With r²SCAN, we obtain for monoclinic Ag₂CuF₆ (P2₁/c) a net magnetic moment μ of 0.0 μB/atom.
With r²SCAN, we obtain for Cu2MnGaS4 (I-42m) a one-dimensional rms displacement of Cu atoms at 0 K of 0.051 angstrom, a one-dimensional rms displacement of Mn atoms at 0 K of 0.049 angstrom, a one-dimensional rms displacement of Ga atoms at 0 K of 0.044 angstrom and a one-dimensional rms displacement of S atoms at 0 K of 0.051 angstrom.
With r²SCAN, we obtain for SrBe3O4 (P-62c) a mean Sr on-site force constant of 119 N/m, a mean Be on-site force constant of 296 N/m and a mean O on-site force constant of 282 N/m.
With r²SCAN, we obtain for triclinic NaSrP₃O₉ (P1̄) (at T = 300 K) a κ_lat of 1.6 W m⁻¹ K⁻¹, an isotopically pure lattice thermal conductivity of 1.6 W m⁻¹ K⁻¹, a phonon thermal conductivity for a grain size of 100 nm of 1.5 W m⁻¹ K⁻¹, a thermal diffusivity of the lattice of 0.80 mm²/s, a heat capacity at constant volume (C_v) of 2.06 MJ/(m³ K) and a heat-capacity-weighted anharmonic linewidth (% of frequency) of 3.7.